First-principles data

Os4O5 [#63], with the lattice vectors of Fe4O5; HSE12s; density of states within about 0.4 eV of the Fermi level: 0.395 states/eV per atom
Bi3Se2S2 [C2/m]; r2SCAN; volume: 30 Å³ per atom
MnAlPb [#129]; WC; density of states within about 0.2 eV of the Fermi level: 0.523 states/eV per atom; spin polarisation near the Fermi level: 9.18 %; largest spin moment on one atom: 2.311 μB
ZrAu5Ag2 [I4/mmm]; EAM (force field); elastic constant C44: 42.92 GPa; Poisson's ratio (Hill average): 0.415; longitudinal speed of sound in a polycrystal: 3.211 km/s; transverse speed of sound in a polycrystal: 1.222 km/s; elastic Debye temperature: 157.4 K